Crystal	Space group	System	Theory	Result
Y3Se3S	I4132	compare: mixture	RPBE	volume V from the Hammer–Hansen–Nørskov functional (RPBE) 27.20 Å3/atom; RPBE enthalpy of formation ΔHf at 0 K -1.858 eV atom⁻¹
half-Heusler VRuSb	F-43m	compare: mixture	RPBE	volume V from the Hammer–Hansen–Nørskov functional (RPBE) 18.71 Å3/atom; RPBE enthalpy of formation ΔHf at 0 K -0.215 eV atom⁻¹
CuGe2As3	Cc	compare: mixture	RPBE	volume V from the Hammer–Hansen–Nørskov functional (RPBE) 23.60 Å3/atom; RPBE enthalpy of formation ΔHf at 0 K -0.013 eV atom⁻¹
FeZr4N2	Cmcm	compare: mixture	RPBE	volume V from the Hammer–Hansen–Nørskov functional (RPBE) 15.34 Å3/atom; RPBE enthalpy of formation ΔHf at 0 K -0.985 eV atom⁻¹; largest atomic magnetic moment calculated with the RPBE functional 0.42 Bohr magnetons
AuGe4	Ccce	compare: elements	RPBE	volume V from the Hammer–Hansen–Nørskov functional (RPBE) 20.20 Å3/atom; RPBE enthalpy of formation ΔHf at 0 K 0.168 eV atom⁻¹
BaLaO	P4/nmm	compare: mixture	RPBE	volume V from the Hammer–Hansen–Nørskov functional (RPBE) 40.43 Å3/atom; RPBE enthalpy of formation ΔHf at 0 K -1.769 eV atom⁻¹; largest atomic magnetic moment calculated with the RPBE functional 0.18 Bohr magnetons
CoSrGe3	I4mm	compare: mixture	RPBE	volume V from the Hammer–Hansen–Nørskov functional (RPBE) 19.86 Å3/atom; RPBE enthalpy of formation ΔHf at 0 K -0.353 eV atom⁻¹
Al9Fe3Ca	C2/m	compare: mixture	RPBE	volume V from the Hammer–Hansen–Nørskov functional (RPBE) 15.64 Å3/atom; RPBE enthalpy of formation ΔHf at 0 K -0.294 eV atom⁻¹; largest atomic magnetic moment calculated with the RPBE functional 1.55 Bohr magnetons
CdInAsS	R3m	compare: mixture	RPBE	volume V from the Hammer–Hansen–Nørskov functional (RPBE) 28.97 Å3/atom; RPBE enthalpy of formation ΔHf at 0 K -0.421 eV atom⁻¹
PdHf4C3	R-3m	compare: mixture	RPBE	volume V from the Hammer–Hansen–Nørskov functional (RPBE) 14.58 Å3/atom; RPBE enthalpy of formation ΔHf at 0 K -0.799 eV atom⁻¹
RuNb2B2	P4/mnc	compare: mixture	RPBE	volume V from the Hammer–Hansen–Nørskov functional (RPBE) 12.11 Å3/atom; RPBE enthalpy of formation ΔHf at 0 K -0.635 eV atom⁻¹
Hf2AlN MAX phase	P63/mmc	compare: mixture	RPBE	volume V from the Hammer–Hansen–Nørskov functional (RPBE) 16.15 Å3/atom; RPBE enthalpy of formation ΔHf at 0 K -0.951 eV atom⁻¹
ScHfGe4	Amm2	compare: mixture	RPBE	volume V from the Hammer–Hansen–Nørskov functional (RPBE) 18.79 Å3/atom; RPBE enthalpy of formation ΔHf at 0 K -0.487 eV atom⁻¹
Al2Co3Si	P4/mmm	compare: elements	RPBE	volume V from the Hammer–Hansen–Nørskov functional (RPBE) 11.58 Å3/atom; RPBE enthalpy of formation ΔHf at 0 K -0.535 eV atom⁻¹; largest atomic magnetic moment calculated with the RPBE functional 0.57 Bohr magnetons